First-principles data

Within PBE+SOC, the (11-20) face of trigonal Ga2AlP3 in P3m1, no. 156 (7.7 Å thin film) is found to have a calculated smallest valence-to-conduction band gap at the same k-point of 1.556 eV.